Crystal  Space group  Method  Result
Sr3CeTi4O12  Pm  r2SCAN+U  first-neighbor distance r(Ti–O) 1.96 Å; first-neighbor distance r(Ce–O) 2.47 Å; first-neighbor distance r(Sr–O) 2.57 Å
C10H28Cl2N2O2S2  P-1  r2SCAN+rVV10  modulus of elasticity in shear 6.0 GPa; Young's modulus E 15.9 GPa; Poisson's coefficient ν 0.32; D_calc 1.40 g/cm^3; bulk modulus of elasticity 13.9 GPa; universal anisotropy 1.1
ScTiZn2  P4/mmm  r2SCAN  net magnetic moment μ 0.00 μ_B/atom
NiTlRbBr4  P2_1/m  r2SCAN+U+rVV10  me* 20.00 m_e
C8H28Cl8N4O2Sn  P-1  r2SCAN+rVV10  energy separation between the two highest valence bands 0.00 eV
Cs2NaAlCl6  Fm-3m  r2SCAN+rVV10  V/N 26.4 Å³/atom
AuCuPt2  C2/m  r2SCAN  intraband plasma frequency 6.57 eV; root-mean-square Fermi velocity 7.59 ×10⁵ m/s; ρ0 × λ 8.90 ×10⁻¹⁶ Ω m²; minimum plasma energy ħω_p 5.43 eV; ωp,max 7.47 eV; ρ × λ (best axis) 6.94 ×10⁻¹⁶ Ω m²
Ag3Bi  P63/mmc  r2SCAN  number of 4d electrons per silver atom in filled states 9.9; normalized first moment of the occupied Ag 4d projected density of states about EF -4.88 eV; number of 6s electrons per bismuth atom in filled states 1.9; normalized first moment of the occupied Bi 6s projected density of states about EF -11.11 eV; number of 6p electrons per bismuth atom in filled states 3.8; normalized first moment of the occupied Bi 6p projected density of states about EF -3.16 eV